{"compound": "RbTl2Al3F12", "space_group": "R-3m", "method": "r2SCAN", "electron eff. mass (ab plane) [m_0]": 1.0, "m_e* along c [m_0]": 18}
{"compound": "ordered BiIn0.5Ga0.5O3", "space_group": "P21/c", "method": "r2SCAN", "electron effective mass at 4° from the normal to the bc plane [m_0]": 0.74, "electron mass parallel to the b-axis [m_0]": 0.77, "conduction-band effective mass at 4° from the c axis [m_0]": 1.1}